{"formula": "monoclinic CdO₈W₂Zn", "sg": "P2", "xc": "LDA", "ΔHf [eV/atom]": -2.22}
{"formula": "monoclinic As₃B₄Sb", "sg": "Cm", "case": "(001) in-plane biaxial strain of -3%, no out-of-plane cell relaxation", "xc": "PBEsol", "strain energy [meV per atom]": 29.64, "⟨σ∥⟩ (tension positive) [GPa]": -11.42}